At the HSE06 level, the point defect Co(Ga) in β-Ga₂O₃ [C2/m] (Ga site, CN = 6 (O), d_avg = 2.00 Å, M = 2 μB (q = 0), 3 μB (q = -1), metastable at q = 0) (remark: a lower electronic state was found; such values missed their lab check) shows a Franck–Condon shift dFC in charge state 0, from the geometry of charge state -1 of 1.15 eV, a Huang–Rhys factor in charge state 0, starting from the geometry of charge state -1 of 21, an accepting-mode phonon energy ħΩ for charge state 0, along the 0/-1 configuration coordinate of 49 meV, a Franck–Condon shift dFC in charge state -1, from the geometry of charge state 0 of 1.23 eV, a Huang–Rhys factor in charge state -1, starting from the geometry of charge state 0 of 25 and an accepting-mode phonon energy ħΩ for charge state -1, along the 0/-1 configuration coordinate of 44 meV. According to HSE06, Vac(Si)–Mg(Si) in 4H-SiC (both defects at cubic (k) sites of the Si sublattice, net magnetic moment 0 μB at q = 0 and 1 μB at q = -1, not the lowest-energy form but a metastable one at q = -1) (remark: the same atoms are lower as another defect; the spin is unsure; may be a broken-symmetry spin state; such values missed their lab check) has a Franck–Condon shift dFC in charge state 0, from the geometry of charge state -1 of 0.41 eV, a Huang–Rhys factor in charge state 0, starting from the geometry of charge state -1 of 6.2, an accepting-mode phonon energy ħΩ for charge state 0, along the 0/-1 configuration coordinate of 58 meV, a Franck–Condon shift dFC in charge state -1, from the geometry of charge state 0 of 0.36 eV, a Huang–Rhys factor in charge state -1, starting from the geometry of charge state 0 of 5.5 and an accepting-mode phonon energy ħΩ for charge state -1, along the 0/-1 configuration coordinate of 56 meV. According to DD-RSH-CAM, F on Ge's site in zinc-blende GeSi [F-43m] (remark: unreliable, as a larger cell changes the relaxation energy greatly) has a dFC (electron capture, initial charge state 0) of 0.55 eV. At the HSE06 level, the point defect Hg(Sn) in tetragonal rutile SnO₂ (M_tot = 1 μ_B at q = -1, M_tot = 0 μ_B at q = -2) (remark: such values missed their lab check) shows a Franck–Condon shift dFC in charge state -1, from the geometry of charge state -2 of 0.75 eV, a Huang–Rhys factor in charge state -1, starting from the geometry of charge state -2 of 15, an accepting-mode phonon energy ħΩ for charge state -1, along the -1/-2 configuration coordinate of 41 meV, a Franck–Condon shift dFC in charge state -2, from the geometry of charge state -1 of 0.85 eV, a Huang–Rhys factor in charge state -2, starting from the geometry of charge state -1 of 17 and an accepting-mode phonon energy ħΩ for charge state -2, along the -1/-2 configuration coordinate of 41 meV. According to r²SCAN, Vac(Ga)–Zn(Ga) in zinc-blende GaAs (M_tot = 1 μ_B at q = -1, M_tot = 0 μ_B at q = -2) (remark: the same atoms are lower as another defect; the spin is unsure; the pair isn't bound at some charges; such values missed their lab check) has a Franck–Condon shift dFC in charge state -2, from the geometry of charge state -1 of 0.23 eV. According to r²SCAN, Vac(O)–Ca(Hf) in monoclinic HfO₂ [P2₁/c] (O site, CN = 3 (Hf), d_avg = 2.08 Å, M = 0 μB (q = 0), 1 μB (q = -1), metastable at q = -1) (remark: such values missed their lab check) has a Franck–Condon shift dFC in charge state 0, from the geometry of charge state -1 of 1.27 eV, a Huang–Rhys factor in charge state 0, starting from the geometry of charge state -1 of 41, an accepting-mode phonon energy ħΩ for charge state 0, along the 0/-1 configuration coordinate of 26 meV, a Franck–Condon shift dFC in charge state -1, from the geometry of charge state 0 of 1.23 eV, a Huang–Rhys factor in charge state -1, starting from the geometry of charge state 0 of 38 and an accepting-mode phonon energy ħΩ for charge state -1, along the 0/-1 configuration coordinate of 28 meV. According to HISS, the point defect Re(Al) in α-Al₂O₃ [R3̄c] (M_tot = 1 μ_B at q = +3, M_tot = 2 μ_B at q = +2) (remark: such values missed their lab check) has a Franck–Condon shift dFC in charge state +3, from the geometry of charge state +2 of 1.23 eV, a Huang–Rhys factor in charge state +3, starting from the geometry of charge state +2 of 15, an accepting-mode phonon energy ħΩ for charge state +3, along the +3/+2 configuration coordinate of 74 meV, a Franck–Condon shift dFC in charge state +2, from the geometry of charge state +3 of 1.26 eV, a Huang–Rhys factor in charge state +2, starting from the geometry of charge state +3 of 15 and an accepting-mode phonon energy ħΩ for charge state +2, along the +3/+2 configuration coordinate of 73 meV. At the HSE06 level, the point defect Mg(Ti) in anatase TiO₂ (M_tot = 1 μ_B at q = -1, M_tot = 0 μ_B at q = -2) (remark: one charge is never the lowest (negative U); from an extrapolated curve; such values missed their lab check) shows a Franck–Condon shift dFC in charge state -1, from the geometry of charge state -2 of 1.26 eV and a Huang–Rhys factor in charge state -1, starting from the geometry of charge state -2 of 29. According to HSE06, the point defect Pb(Zr) in monoclinic ZrO₂ (M_tot = 0 μ_B at q = 0, M_tot = 1 μ_B at q = -1) (remark: one charge is never the lowest (negative U); such values missed their lab check) has a Franck–Condon shift dFC in charge state 0, from the geometry of charge state -1 of 1.13 eV, a Huang–Rhys factor in charge state 0, starting from the geometry of charge state -1 of 19, an accepting-mode phonon energy ħΩ for charge state 0, along the 0/-1 configuration coordinate of 54 meV, a Franck–Condon shift dFC in charge state -1, from the geometry of charge state 0 of 1.14 eV, a Huang–Rhys factor in charge state -1, starting from the geometry of charge state 0 of 21 and an accepting-mode phonon energy ħΩ for charge state -1, along the 0/-1 configuration coordinate of 49 meV. According to r²SCAN, Hᵢ–Sn(Ga) in wurtzite GaN [P6₃mc] (spin magnetic moments of 0 and 1 μB in charge states +2 and +1, respectively, metastable in charge state +2) (remark: one charge is never the lowest (negative U); the pair isn't bound at some charges; such values missed their lab check) has a Franck–Condon shift dFC in charge state +2, from the geometry of charge state +1 of 1.31 eV. At the HSE06 level, Clᵢ–Bi(Si) in c-Si (M_tot = 0 μ_B at q = +2, M_tot = 1 μ_B at q = +1) (remark: one charge is never the lowest (negative U); the pair isn't bound at some charges; from an extrapolated curve; such values missed their lab check) shows a Franck–Condon shift dFC in charge state +1, from the geometry of charge state +2 of 0.13 eV and a Huang–Rhys factor in charge state +1, starting from the geometry of charge state +2 of 9.4. According to HSE06, O on N's site next to interstitial H in beta-Si3N4 [P63/m] (on the N site with 3 Si neighbours at a mean 1.73 Å, net spin 1 μB at charge -1 and 0 μB at charge -2, in a metastable form at charge -2) (remark: one charge is never the lowest (negative U); the pair isn't bound at some charges; such values missed their lab check) has a Franck–Condon shift dFC in charge state -1, from the geometry of charge state -2 of 2.05 eV, a Huang–Rhys factor in charge state -1, starting from the geometry of charge state -2 of 42, an accepting-mode phonon energy ħΩ for charge state -1, along the -1/-2 configuration coordinate of 45 meV, an accepting-mode phonon energy ħΩ for charge state -2, along the -1/-2 configuration coordinate of 53 meV and a free-to-bound emission linewidth at 0 K (hole capture in charge state -2) of 0.80 eV. According to r²SCAN, Vac(In)–Mo(In) in bixbyite In₂O₃ [Ia3̄] (6-fold O-coordinated In site (mean distance 2.19 Å) and 6-fold O-coordinated In site (mean distance 2.19 Å), total magnetic moment 0 μB for q = +2 and 1 μB for q = +1, metastable configuration for q = +1) (remark: one charge is never the lowest (negative U); from an extrapolated curve; such values missed their lab check) has a Franck–Condon shift dFC in charge state +1, from the geometry of charge state +2 of 0.83 eV and a Huang–Rhys factor in charge state +1, starting from the geometry of charge state +2 of 21. According to HSE06, Al on Ga's site next to interstitial F in InGaZnO4 [P2/m] (with its cations ordered, net spin 3 μB at charge +2 and 2 μB at charge +1) (remark: the same atoms are lower as another defect; from an extrapolated curve; such values missed their lab check) has a Franck–Condon shift dFC in charge state +2, from the geometry of charge state +1 of 0.85 eV and a Huang–Rhys factor in charge state +2, starting from the geometry of charge state +1 of 30. According to r²SCAN, C(Ge)–Bi(Ge) in diamond-cubic Ge [Fd3̄m] (M_tot = 1 μ_B at q = 0, M_tot = 0 μ_B at q = -1) (remark: one charge would lose its carrier to a band; such values missed their lab check) has a Franck–Condon shift dFC in charge state 0, from the geometry of charge state -1 of 0.08 eV, a Huang–Rhys factor in charge state 0, starting from the geometry of charge state -1 of 5.2, an accepting-mode phonon energy ħΩ for charge state 0, along the 0/-1 configuration coordinate of 15 meV, an accepting-mode phonon energy ħΩ for charge state -1, along the 0/-1 configuration coordinate of 12 meV and a free-to-bound emission linewidth at 0 K (hole capture in charge state -1) of 0.10 eV.